Calculations on the Ca-Zr-Rh-In compound CaZrRh2In10 [Pmmm] (uniaxially strained by -3.6% along [001]) with optB88-vdW yield a mean atomic volume of 22.9 A^3/atom. Calculations on MgCaOS [Cm] with MACE-MPA-0+D3(BJ) (machine-learned potential) (remark: doubtful: the cells may differ in a second way, such as a distortion that only some of them made, so their differences needn't come from the stated change) yield a mean atomic volume of 18.3 A^3/atom.